| formula | system | method | remark | initial-state contribution to the O 1s binding energy shift from the average over O atoms in the defect-free film [eV] | initial-state O 1s core-level binding energy shift relative to the same atom in the defect-free structure [eV] |
|---|---|---|---|---|---|
| amorphous indium gallium zinc oxide with an atomic ratio of In:Ga:Zn = 2:3:1 | O atom (bonded to 3 In and 1 Ga; 2.73 Å from the defect) at interstitial H (charge +1; as a hydroxyl; nearest metals In at 2.5 Å, In at 2.6 Å, In at 2.8 Å, In at 2.9 Å and Ga at 3.1 Å) | r2SCAN meta-GGA | not checked against measurements; a learned potential made the glass; without the cell's charged background, about 0.2 eV higher per unit of positive charge; with the core hole its sign may differ | -0.18 | 0.07 |